DFT results

HSEsol predicts that Nb3TiMo4 (P4/mmm) has a DOS within ~0.2 eV of E_F of 0.720 states/eV per atom.